Calculated properties

Within r²SCAN+rVV10, melt-quenched amorphous 60B₂O₃·21.8Al₂O₃·18.2BaO (remark: a learned potential made the glass) is found to have a cv (harmonic, 100 K) of 0.271 J g⁻¹ K⁻¹, a cv (harmonic, 150 K) of 0.395 J g⁻¹ K⁻¹, a cv (harmonic, 200 K) of 0.505 J g⁻¹ K⁻¹, a cv (harmonic, 250 K) of 0.601 J g⁻¹ K⁻¹, a cv (harmonic, 300 K) of 0.684 J g⁻¹ K⁻¹ and a cv (harmonic, 400 K) of 0.815 J g⁻¹ K⁻¹.
Within r²SCAN+rVV10, melt-quenched amorphous B₀.₅₈Ca₀.₃₇Al₀.₀₅O₀.₆₀₄N₀.₄₇₄ (remark: a learned potential made the glass) is found to have a cv (harmonic, 100 K) of 0.320 J g⁻¹ K⁻¹, a cv (harmonic, 150 K) of 0.482 J g⁻¹ K⁻¹, a cv (harmonic, 200 K) of 0.611 J g⁻¹ K⁻¹, a cv (harmonic, 250 K) of 0.716 J g⁻¹ K⁻¹, a cv (harmonic, 300 K) of 0.805 J g⁻¹ K⁻¹ and a cv (harmonic, 400 K) of 0.940 J g⁻¹ K⁻¹.
melt-quenched amorphous B₅₅C₂₈N₁₇ (density 2.530 g/cm³) was studied in r²SCAN+rVV10 (remark: a learned potential made the glass), where its cv (harmonic, 100 K) equals 0.131 J g⁻¹ K⁻¹, its cv (harmonic, 150 K) equals 0.309 J g⁻¹ K⁻¹, its cv (harmonic, 200 K) equals 0.515 J g⁻¹ K⁻¹, its cv (harmonic, 250 K) equals 0.721 J g⁻¹ K⁻¹, its cv (harmonic, 300 K) equals 0.912 J g⁻¹ K⁻¹ and its cv (harmonic, 400 K) equals 1.22 J g⁻¹ K⁻¹.
Within r²SCAN+rVV10, melt-quenched amorphous 66.3SnO₂·12.4Al₂O₃·21.3WO₃ (remark: a learned potential made the glass) is found to have a cv (harmonic, 100 K) of 0.155 J g⁻¹ K⁻¹, a cv (harmonic, 150 K) of 0.235 J g⁻¹ K⁻¹, a cv (harmonic, 200 K) of 0.298 J g⁻¹ K⁻¹, a cv (harmonic, 250 K) of 0.347 J g⁻¹ K⁻¹, a cv (harmonic, 300 K) of 0.384 J g⁻¹ K⁻¹ and a cv (harmonic, 400 K) of 0.434 J g⁻¹ K⁻¹.